Computed values

DFT (r2SCAN) run on tetragonal TaCo3 [No. 139], Pd_Co defect (site 3 of 3), sublattice concentration 1/24 finished: spin polarisation near the Fermi level = -64.56 %, highest spin magnetic moment among all atomic sites = 1.272 Bohr magnetons
PET-OMAD-S (machine-learned potential) run on orthorhombic InAlBSb3 [No. 44] finished: bulk modulus B = 58 GPa
DFT (PBEsol) run on trigonal Cs3H2F [No. 164], neutral Vac_Cs defect (next to 3 F and 3 H), 24-atom simulation cell (remark: doubtful: the moment doesn't fit the electron count, so bands are partly filled on this k-mesh) finished: net magnetic moment of the simulation cell (spin only) = 0.891 Bohr magnetons, highest spin magnetic moment among all atomic sites = 0.159 Bohr magnetons
rMGGAC run on cubic BePb3S4 [No. 215] (remark: doubtful: so small a gap may close between the k-points) finished: onset energy of strong light absorption (abs. coeff. 10/μm) = 1.882 eV, optical reflectivity at a wavelength of 589 nm = 28.75 %, n(589 nm) = 2.919, k (589 nm) = 1.015, n(193 nm) = 1.308, k (193 nm) = 1.732
DFT (r2SCAN) run on monoclinic TaWSi4 [No. 12], neutral B_i defect, 36-atom simulation cell finished: largest displacement of a host atom = 0.260 angstrom
MACE-MPA-0 (machine-learned potential) run on tetragonal Y2CoZn [No. 123], (110) facet, 7.2 Å slab finished: E_surf = 1.0 J m⁻²
MACE-MPA-0 (machine-learned potential) run on hexagonal Zr4SnC2As [No. 187], Si_As defect, sublattice concentration 1/4 finished: ΔE_sub = 1.1 eV
DFT (r2SCAN) run on tetragonal TiMn2Al [No. 123], neutral Ti_Al defect, pure-element reservoirs, 32-atom supercell (remark: doubtful) finished: ΔEf = 0.9 eV
DFT (r2SCAN) run on monoclinic NaAgV2O4F4 [No. 13], neutral Va_Ag defect, 48-atom simulation cell finished: net magnetic moment of the simulation cell (spin only) = 1 Bohr magnetons, highest spin magnetic moment among all atomic sites = 0.244 Bohr magnetons
hybrid DFT (HSE06) run on cubic WIrO6 [No. 225], Mo_W defect, sublattice concentration 1/4 (remark: doubtful: the cells may be in different spin or electronic states, so their differences needn't come from the stated change) finished: density of electronic states g(E) within roughly 0.4 eV on either side of the Fermi level = 0.260 states/eV per atom
DFT (r2SCAN) run on tetragonal Mg5NiZn4 [No. 123] finished: formation enthalpy = -0.1 eV atom⁻¹
SG4 run on rhombohedral In5Te2Se2S [No. 160] (remark: doubtful: it includes the strain energy of another functional's geometry) finished: formation enthalpy = -0.3 eV atom⁻¹